DFT results

## monoclinic hafnium dioxide in P21/c, carbon substitutional on oxygen complexed with a lutetium substitutional on hafnium, charge 0, spin 1/2, on the O site with 3 Hf at a mean 2.08 Å, about C1 symmetry, nucleus: Lu with 6 O at 2.15 to 2.33 Å, part of the defect, 2.86 Å from the atom with the most spin
HSE results
remark: the isotropic part lacks core polarization
isotropic hyperfine constant a_iso of lutetium-175: -10.1 MHz
anisotropic ¹⁷⁵Lu hyperfine constant b (A∥ = a + 2b): -1.09 MHz